First-principles data

We ran DFT (r2SCAN) on AlCoRuZr (space group F$\bar{4}$3m) (at the lattice parameters of ZrRuCoGa) and found that its bulk modulus B is 195 GPa.